Computed values

HSE06 hybrid DFT run on HfZrO4 [P21], S(O), ordered alloy, Wyckoff position 2a, neighbors: 2 Zr + 1 Hf + 1 O, mean distance 2.21 Å finished: d_NN(S–O) at q = +4 = 1.57 Å, sulfur displacement from the lattice site in the +4 charge state = 1.23 Å, d_NN(S–O) at q = +2 = 1.67 Å, sulfur displacement from the lattice site in the +2 charge state = 0.28 Å, d_NN(S–Zr) at q = 0 = 2.38 Å, sulfur displacement from the lattice site in the 0 charge state = 0.44 Å
HSE06 hybrid DFT run on anatase TiO2 [I41/amd], S on O's site (remark: this charge state isn't settled) finished: d_NN(S–O) at q = +6 = 1.54 Å, sulfur displacement from the lattice site in the +6 charge state = 2.02 Å, d_NN(S–Ti) at q = 0 = 2.27 Å, sulfur displacement from the lattice site in the 0 charge state = 0.67 Å
HSE06 hybrid DFT run on B-Ta2O5, S(O), Wyckoff position 4e, coordinated by 2 Ta at 1.91 Å on average finished: d_NN(S–O) at q = +6 = 1.53 Å, sulfur displacement from the lattice site in the +6 charge state = 2.07 Å, d_NN(S–Ta) at q = 0 = 2.33 Å, sulfur displacement from the lattice site in the 0 charge state = 0.58 Å, d_NN(S–Ta) at q = -1 = 2.31 Å, sulfur displacement from the lattice site in the -1 charge state = 0.67 Å
HSE06 hybrid DFT run on YAG (Y3Al5O12), S(O) finished: d_NN(S–O) at q = +6 = 1.51 Å, sulfur displacement from the lattice site in the +6 charge state = 1.50 Å, d_NN(S–O) at q = +4 = 1.59 Å, sulfur displacement from the lattice site in the +4 charge state = 1.22 Å, d_NN(S–O) at q = +2 = 1.67 Å, sulfur displacement from the lattice site in the +2 charge state = 0.71 Å
r2SCAN meta-GGA run on cubic Y2O3 [Ia-3], S(O) finished: d_NN(S–O) at q = +6 = 1.53 Å, sulfur displacement from the lattice site in the +6 charge state = 2.40 Å, d_NN(S–O) at q = +4 = 1.63 Å, sulfur displacement from the lattice site in the +4 charge state = 2.19 Å, d_NN(S–O) at q = +2 = 1.72 Å, sulfur displacement from the lattice site in the +2 charge state = 1.25 Å
HSE06 hybrid DFT run on ferroelectric orthorhombic HfO2, S(O), site 4a, local environment Hf: 3, O: 1, mean bond length at the site 2.21 Å (remark: this charge state isn't settled) finished: d_NN(S–O) at q = +4 = 1.57 Å, sulfur displacement from the lattice site in the +4 charge state = 1.21 Å, d_NN(S–O) at q = +2 = 1.68 Å, sulfur displacement from the lattice site in the +2 charge state = 0.26 Å, d_NN(S–Hf) at q = 0 = 2.35 Å, sulfur displacement from the lattice site in the 0 charge state = 0.42 Å
HSE06 hybrid DFT run on cubic SrTiO3 [Pm-3m], S(O) finished: d_NN(S–O) at q = +4 = 1.57 Å, sulfur displacement from the lattice site in the +4 charge state = 0.11 Å, d_NN(S–Ti) at q = 0 = 2.25 Å, sulfur displacement from the lattice site in the 0 charge state = 0.21 Å
DD-RSH-CAM run on rutile SnO2 [P42/mnm], S(O) finished: d_NN(S–O) at q = +6 = 1.51 Å, sulfur displacement from the lattice site in the +6 charge state = 1.80 Å, d_NN(S–O) at q = +4 = 1.58 Å, sulfur displacement from the lattice site in the +4 charge state = 1.50 Å, d_NN(S–Sn) at q = 0 = 2.32 Å, sulfur displacement from the lattice site in the 0 charge state = 0.42 Å